First-principles data

We ran PET-OMat-S (machine-learned potential) on Sn₅Cu (space group Cmmm) and found that its volume is 25.1 Å³/atom.